First-principles data

- FeGa5 [I4/mcm], (101) surface plane, top layer Ga, then Fe and, on the other side, top layer 3 Ga, then Ga: r2SCAN mean surface excess energy per unit area 1.02 J/m^2, half the trace of the mean surface stress tensor (tensile positive) 0.2 N/m
- InGaZnO4 [P2/m], H interstitial next to the Ga vacancy (H_i–V_Ga), ordered alloy structure: HSE06 (remark: the host may rearrange around v_Ga–H_i(0)) metastable (0/-) level relative to the valence band maximum 1.20 eV, metastable (0/-) level's depth below the conduction band minimum 1.78 eV
- CaZn [Cmcm], (010) surface plane, top layer Ca, then Zn: r2SCAN surface energy σ 0.51 J/m^2
- CaCo4(TeO3)4Cl2 [C2/c]: r²SCAN+U+rVV10 distance to the convex hull 2 meV/atom, crystal density 4.88 g/cm3, ΔH_f (incl. SOC) -1.432 eV atom⁻¹
- Sr11In3Al4 [Fm-3m], (110) surface plane, top layer 2 In, then 2 Sr and 5 Sr: r2SCAN vertical relaxation of surface indium (negative towards the centre of the slab) -0.70 Å
- SrLaAsSe [R3m], Sr vacancy (V_Sr): DD-RSH-CAM (2+/2-) level relative to the valence band maximum 0.78 eV, (2+/2-) level's depth below the conduction band minimum 0.69 eV
- ZrTi2O [Cmmm], neutral Ti vacancy (V_Ti), under titanium-rich conditions: r2SCAN defect formation energy (no ionic relaxation) 2.76 eV, total magnetic moment change ΔM 0.0 μB
- ordered Hg0.25Zn0.75Te [Pmn21], vanadium replacing Zn, on the 2a site, fractional coordinates 0, 0.83, 0.5: r²SCAN+rVV10 with HSE06 band edges (remark: further charges may be stable) (+/0) level relative to the valence band maximum 0.74 eV, (+/0) level's depth below the conduction band minimum 0.90 eV
- Cu2Cd0.917Mg0.083SiSe4 [Pmn21], random alloy: r2SCAN average cadmium–selenium nearest-neighbour (NN) separation 2.67 Å, average magnesium–selenium nearest-neighbour (NN) separation 2.60 Å
- wurtzite AlN [P63mc], Au on Al's site, in the growth that favours it most: r²SCAN with HSE06 band edges formation energy ΔE_f with the Fermi level at the center of the bandgap 5.88 eV
- CaAg2SiSe4 [I222], Si antisite on the Se site (Si_Se): r²SCAN+rVV10 with HSE06 band edges (remark: further charges may be stable) (-/2-) level relative to the valence band maximum 0.20 eV, (-/2-) level's depth below the conduction band minimum 0.60 eV
- ZrS [I41md], (101) surface plane, top layer S, then Zr: r2SCAN mean surface excess energy per unit area 1.74 J/m^2, half the trace of the mean surface stress tensor (tensile positive) 1.4 N/m
- ordered Ga0.5Al1.5O3 [P-1], Nd replacing Ga (Nd_Ga): r²SCAN with HSE06 band edges no-phonon line energy for electron trapping by the defect in charge state +1 4.71 eV, Franck–Condon shift for electron capture at charge +1 1.45 eV, ⟨ħω⟩ (e⁻ capture, initial q = +1) 72 meV, S (Huang–Rhys, lower bound) for e⁻ capture at q = +1 20.2, classical barrier for nonradiative electron capture in the +1 charge state 1.83 eV, luminescence band maximum for radiative capture of an electron by the defect with charge +1 3.26 eV
- Cs3LiTi7O16 [P1], vanadium replacing Li: r²SCAN with HSE06 band edges (remark: further charges may be stable) (4+/3+) level relative to the valence band maximum 2.12 eV, (4+/3+) level's depth below the conduction band minimum 2.44 eV, (3+/2+) level relative to the valence band maximum 2.58 eV, (3+/2+) level's depth below the conduction band minimum 1.98 eV, (2+/+) level relative to the valence band maximum 3.67 eV, (2+/+) level's depth below the conduction band minimum 0.88 eV
- GaIrS [Pmn21], (110) surface plane, top layer GaS, then Ir: r2SCAN surface energy σ 1.13 J/m^2
- CrRh2Se4 [C2/m], (001) surface, ending in half a plane of Se over half a plane of Cr, half a plane of Se and Rh: r2SCAN surface energy σ 0.73 J/m^2